Computed values

With LDA, we obtain for Lu-doped layered hexagonal GaN (16.7% of cation sites, layers held flat) (Ga40Lu8N48 SQS supercell, one configuration, coherent with wurtzite (0001) at +1% biaxial strain) (remark: not checked against measurements) an energy relative to the wurtzite film of 400.4 meV per formula unit.
With LDA, we obtain for layered hexagonal (held flat) AlN with Gd on 33.3% of the cation sites (clamped to the wurtzite phase's (0001) plane at +2% biaxial strain, one quasi-random Al32Gd16N48 cell) (remark: not checked against measurements) an energy relative to the wurtzite film of 253.2 meV per formula unit.
With r2SCAN, we obtain for Y-doped layered hexagonal Al0.67Sc0.33N (8.33% of cation sites, layers held flat) (Al28Sc16Y4N48 SQS supercell, one configuration, coherent with wurtzite (0001) at 0% biaxial strain) (remark: not checked against measurements) an energy relative to the wurtzite film of 234.0 meV per formula unit.
With PBEsol, we obtain for La-doped layered hexagonal AlN (8.33% of cation sites, layers held flat) (Al44La4N48 SQS supercell, one configuration, coherent with wurtzite (0001) at 0% biaxial strain) (remark: not checked against measurements) an energy relative to the wurtzite film of 408.4 meV per formula unit.
Calculations on Sc-doped layered hexagonal GaN (41.7% of cation sites, layers held flat) (Ga28Sc20N48 SQS supercell, one configuration, coherent with wurtzite (0001) at +3% biaxial strain) with PBEsol (remark: not checked against measurements) yield an energy relative to the wurtzite film of 103.3 meV per formula unit.